First-principles data

low-density amorphous structure of InGaZnO4 at 5.53 grams per cubic centimetre, O atom (bonded to 1 In and 2 Zn at 1.96 to 2.06 Å), defect-free, quenched sample 5
functional: r2SCAN with semicore states
remark: such values missed their lab check; a learned potential made the glass; the sign means little, as η is near 1
¹⁷O quadrupole coupling C_Q (eQV_zz/h): -5.19 MHz